HISS predicts that the complex formed by a silicon-on-nitrogen antisite defect and a missing nitrogen atom in beta-Si3N4 in P6_3/m (3-fold Si-coordinated N site (mean distance 1.73 Å) and 3-fold Si-coordinated N site (mean distance 1.74 Å), total magnetic moment 1 μB for q = +1 and 0 μB for q = 0, metastable configuration for q = 0) has a generalized coordinate change ΔQ, charge states +1/0 of 1.58 amu^½ Å and a maximum atomic displacement between charge states +1 and 0 of 0.21 Å.